Simulation summary

clean Ru(0001) surface, tetrakis(dimethylamido)hafnium adsorbed on a full inhibitor layer of 1,3-dimethylimidazol-2-ylidene (bound by IMe → C5H7N2* + ½ H2; 3.8 per nm²), less one molecule per cell,, 10 Pa gas pressure, 1.57 nm² cell | transition-state theory on rev-vdW-DF2//r²SCAN+rVV10 (remark: not checked against measurements; with estimated vibrations) | log10 of the equilibrium fractional coverage by the intact molecule, ignoring reactions (250 °C): -7.9
amorphous Si3N4 with 4.3 NH2 and 4.3 NH per nm², RuO4 adsorbed on a full inhibitor layer of benzenethiol (bound by PhSH + NH2* → C6H5S* + NH3; 3.4 per nm²), less one molecule per cell,, 1.16 nm² cell, gas at 10 Pa | transition-state theory on optB88-vdW//r²SCAN+rVV10 (remark: not checked against measurements; one patch of a glass that a learned potential made; the slab has a lower form; with estimated vibrations) | log10 of the equilibrium fractional coverage by the intact molecule, ignoring reactions (250 °C): -6.5
amorphous Al2O3 with 7.2 OH/nm², MoCl5 adsorbed on a full inhibitor layer of ethanol (bound by EtOH + OH* → C2H5O* + H2O; 5.4 per nm²), less one molecule per cell,, 10 Pa gas pressure, 1.11 nm² cell | transition-state theory on HSE06-D3(BJ)//r²SCAN+rVV10 (remark: not checked against measurements; one patch of a glass that a learned potential made; the slab has a lower form; with estimated vibrations) | log10 of the equilibrium fractional coverage by the intact molecule, ignoring reactions (400 °C): -8.9
amorphous TiO2 with 4.1 OH per nm², MoCl5 adsorbed on a full inhibitor layer of 3-hexyne (bound by hexyne + H* → C6H11*; 2.7 per nm²), 1.46 nm² cell, gas at 10 Pa | transition-state theory on HSE06-D3(BJ)//r²SCAN+rVV10 (remark: not checked against measurements; one patch of a glass that a learned potential made; with estimated vibrations) | log10 of the equilibrium fractional coverage by the intact molecule, ignoring reactions (400 °C): -5.4
clean Cu(111) surface, dichlorobis(cyclopentadienyl)hafnium adsorbed, 10 Pa gas pressure, 0.88 nm² cell | transition-state theory on optB88-vdW//r²SCAN+rVV10 (remark: not checked against measurements) | log10 of the equilibrium fractional coverage by the intact molecule, ignoring reactions (250 °C): -5.0
clean W(110) surface, H2O adsorbed on a full inhibitor layer of trimethoxy(propyl)silane (bound by Si(nPr)(OMe)3 → SiC5H13O2* + CH2O* + ½ H2; 2.0 per nm²), 10 Pa gas pressure, 1.48 nm² cell | transition-state theory on optB88-vdW//r²SCAN+rVV10 (remark: r2SCAN+rVV10 missed its lab check on layers' densities and losses; the reference surface relaxed to a lower form) | log10 of the equilibrium fractional coverage by the intact molecule, ignoring reactions (250 °C): -10.3
amorphous SiO2 with 4.1 OH/nm², (cyclopentadienyl)tris(dimethylamido)zirconium adsorbed, 10 Pa gas pressure, 1.45 nm² cell | transition-state theory on optB88-vdW//r²SCAN+rVV10 (remark: not checked against measurements; one patch of a glass that a learned potential made; the slab has a lower form) | log10 of the equilibrium fractional coverage by the intact molecule, ignoring reactions (250 °C): -3.4
hydroxylated monoclinic ZrO2(-111), with 4.5 bridging OH per nm², pyridine adsorbed, 1.33 nm² cell, gas at 10 Pa | transition-state theory on optB88-vdW//r²SCAN+rVV10 (remark: not checked against measurements; includes a rearrangement of the surface) | log10 of the equilibrium fractional coverage by the intact molecule, ignoring reactions (250 °C): -1.8
amorphous HfO2 with 6.7 OH per nm², (cyclopentadienyl)tris(dimethylamido)hafnium adsorbed on a full inhibitor layer of butylamine (bound by BuNH2 + OH* → C4H10N* + H2O; 4.2 per nm²), 1.19 nm² cell, gas at 10 Pa | transition-state theory on ωB97M-V//r²SCAN+rVV10 (remark: not checked against measurements; one patch of a glass that a learned potential made; with estimated vibrations) | log10 of the equilibrium fractional coverage by the intact molecule, ignoring reactions (250 °C): -6.5
amorphous Ta2O5 with 4.7 OH per nm², carrying the product of O-H* + Ru(dmbd)(CO)3 → O-Ru(CO)3(dmbd·H)*, H2 adsorbed, 10 Pa gas pressure, 1.27 nm² cell | transition-state theory on r²SCAN+rVV10 (remark: not checked against measurements; one patch of a glass that a learned potential made; the precursor's own reaction is doubtful; the slab has a lower form) | log10 of the equilibrium fractional coverage by the intact molecule, ignoring reactions (250 °C): -7.2
bare Mo(110), WF6 adsorbed, 1.12 nm² cell, gas at 10 Pa | transition-state theory on r²SCAN+rVV10 (remark: the adsorbed molecule has a nearly broken bond) | log10 of the equilibrium fractional coverage by the intact molecule, ignoring reactions (250 °C): 0.0
OH-terminated wz-CoO(0001), 5.7 bridge-bonded OH per nm², a model for cobalt's native oxide, bis(ethylcyclopentadienyl)ruthenium adsorbed on a full inhibitor layer of aniline (bound by aniline + OH* → C6H6N* + H2O; 3.6 per nm²), less one molecule per cell,, 10 Pa gas pressure, 1.40 nm² cell | transition-state theory on rev-vdW-DF2//r²SCAN+rVV10 (remark: not checked against measurements; the reference layer relaxed to a lower form; this method nearly closes the oxide's gap; with estimated vibrations) | log10 of the equilibrium fractional coverage by the intact molecule, ignoring reactions (250 °C): -5.5